[DD-PBE0 + transition-state theory with r2SCAN prefactors] V_O defect in amorphous InGaZnO4 generated with a cooling rate of 270 K/ps, S1 (168-atom structural model) (remark: a learned potential made the glass; not checked against measurements; the highest saddle's energy is only estimated; corrected for the glass's own relaxation): log₁₀ D_eff (cm² s⁻¹) at 100 °C, accounting for trapping in charge state 0, with the Fermi level at the conduction-band minimum = -27.8, log₁₀ D_eff (cm² s⁻¹) at 200 °C, accounting for trapping in charge state 0, with the Fermi level at the conduction-band minimum = -21.8, log₁₀ D_eff (cm² s⁻¹) at 300 °C, accounting for trapping in charge state 0, with the Fermi level at the conduction-band minimum = -17.8, log₁₀ D_eff (cm² s⁻¹) at 400 °C, accounting for trapping in charge state 0, with the Fermi level at the conduction-band minimum = -15.0